With DFT-r2SCAN, we obtain for an O vacancy–F complex near the amorphous Al2O3/bixbyite In2O3(001) interface (within non-crystalline Al2O3, 0.1 Å from interface no. 1) (remark: one site in one model; shallow levels aren't counted) a stable charge state across the band gap of bixbyite In2O3 of 1 e.